Simulation summary

Within r²SCAN on HSE06 geometries, a Cu atom occupying a Si lattice site in sinoite (disilicon dinitride oxide) (charge 0, spin 3/2, about C1 symmetry, nucleus: Si with 1 O at 1.61 Å and 3 N at 1.71 to 1.77 Å, 3.16 Å from the atom with the most spin) (remark: the isotropic part lacks core polarization) is found to have an isotropic part of the ²⁹Si hyperfine tensor of 6.09 MHz and a ²⁹Si anisotropic hyperfine parameter b (with A∥ = a + 2b) of -0.46 MHz.

Within r²SCAN on HSE06 geometries, interstitial C in quartz (silica) (P3<sub>2</sub>21) (charge +1, spin 1/2, about C1 symmetry, nucleus: Si with 3 O at 1.58 Å and 1 C at 1.97 Å, 2.69 Å from the atom with the most spin) (remark: a lower, rearranged state exists; the isotropic part lacks core polarization) is found to have an isotropic part of the ²⁹Si hyperfine tensor of -175 MHz and a ²⁹Si anisotropic hyperfine parameter b (with A∥ = a + 2b) of -16.1 MHz.

Ge on Si's site next to Zn on Si's site in diamond cubic Si (Fd-3m) (charge 0, spin 1, about Cs symmetry, nucleus: Si with 3 Si at 2.35 to 2.36 Å and 1 Ge at 2.40 Å, 2.4 Å from the atom with the most spin, mean of 2 alike) was studied in r²SCAN on HSE06 geometries (remark: the ground state is unsure; the isotropic part lacks core polarization), where its isotropic part of the ²⁹Si hyperfine tensor equals -4.13 MHz and its ²⁹Si anisotropic hyperfine parameter b (with A∥ = a + 2b) equals -2.43 MHz.

O on C's site next to O on C's site in 4H-SiC (P63mc) (4H polytype, charge -1, spin 1/2, on the hexagonal site of C and the hexagonal site of C, about C1 symmetry, nucleus: Si with 1 O at 1.67 Å, 2 C at 1.87 to 1.88 Å and 1 Si at 2.35 Å, 2.92 Å from the atom with the most spin) was studied in PBEsol on HSE06 geometries (remark: the isotropic part lacks core polarization), where its isotropic part of the ²⁹Si hyperfine tensor equals -26.4 MHz and its ²⁹Si anisotropic hyperfine parameter b (with A∥ = a + 2b) equals -4.68 MHz.

Within PBEsol on HSE06 geometries, Zn on Si's site in beta-Si3N4 (P63/m) (charge 0, spin 1, about Cs symmetry, nucleus: Si with 4 N at 1.72 to 1.73 Å, 4.1 Å from the atom with the most spin, mean of 2 alike) (remark: the isotropic part lacks core polarization) is found to have an isotropic part of the ²⁹Si hyperfine tensor of 7.44 MHz and a ²⁹Si anisotropic hyperfine parameter b (with A∥ = a + 2b) of 0.11 MHz.

The complex formed by interstitial H and the Si vacancy in zinc-blende Si<sub>0.5</sub>Ge<sub>0.5</sub> (F-43m) (an ordered alloy, charge -2, spin 1/2, about Cs symmetry, nucleus: Si with 4 Ge at 2.40 to 2.42 Å, 6.3 Å from the atom with the most spin, mean of 2 alike) was studied in r²SCAN on HSE06 geometries (remark: the isotropic part lacks core polarization), where its isotropic part of the ²⁹Si hyperfine tensor equals -14.4 MHz and its ²⁹Si anisotropic hyperfine parameter b (with A∥ = a + 2b) equals -2.36 MHz.